Simulation summary

trigonal selenium by PBE+D3(BJ) => energy relative to the P3121 structure 0.00 meV/atom
MnNiCl2I2 [Cm] by PBE+D2 => net magnetic moment 1.16 μB per atom
Au1 Cu1 O2 [R-3m, no. 166] by PET-MAD-S 1.6 (machine-learned potential) => volume 14.2 Å³ per atom
Ni3Cu3Sn2 [R3m], at 1.5 GPa by r2SCAN => volume 13.1 Å³ per atom
Al1 Ga1 In2 O6 [Cm, no. 8], ε = -3% along [010], all other strain components zero by PBE => mean electron effective mass 0.23 electron masses
HgBe3S4 [P3m1] by LDA => hole mass (harmonic mean over directions) 0.625 m_e
zinc chloride [R-3m, no. 166] by optB88-vdW => bulk modulus 32 GPa [lab value: ZnCl2 (distorted CdI2 type): bulk modulus 45 GPa (high-pressure form)]
Ge1 O8 Sn3 [R-3, no. 148] by PET-OMAD-S+D3(BJ) (machine-learned potential) => volume 10.3 Å³ per atom